BaPb(CO3)2 (space group Pmn21, No. 31)
functional: r2SCAN meta-GGA
E_f: -1.97 eV atom⁻¹

Zr2GeH (space group I4/mcm)
functional: r2SCAN meta-GGA
average volume per atom: 15.5 A^3/atom

Mg(OH)2 (space group Fdd2, No. 43), compare: structure
functional: RPBE against the same structure
DFT-RPBE total energy minus that of the lower structure reported for this attempt: 66 meV per atom

RbTiCl3 (space group P63/mmc)
functional: r2SCAN+rVV10
density: 3.13 g/cc
decomposition energy (negative if stable): -36 meV per atom
atomisation energy per atom: 4.03 eV atom⁻¹

Mo2O5 (space group P-1)
functional: r2SCAN+rVV10
density: 4.74 g/cc
decomposition energy (negative if stable): 114 meV per atom
atomisation energy per atom: 5.76 eV atom⁻¹

Ti3As2Te2 (space group R-3m, No. 166)
functional: r2SCAN+rVV10
decomposition energy (negative if stable): 31 meV per atom
electronic DOS g(EF): 0.53 per eV per atom

LuInO3 (space group R3c, No. 161)
functional: r2SCAN meta-GGA
average volume per atom: 13.2 A^3/atom

Zr2C (space group P-3m1, No. 164)
functional: rev-vdW-DF2
E_f: -0.65 eV atom⁻¹